First-principles data

formula; symmetry; method; remark; result
potassium oxide (KO₃); I4/mcm, no. 140; PBEsol with spin-orbit coupling in second variation; hardly tested for such a crystal; orbital moment of the most magnetic atom in PBEsol 0.00 μB
Y5Mo2O12; C2; r2SCAN+U; -; calculated least direct gap 1.25 eV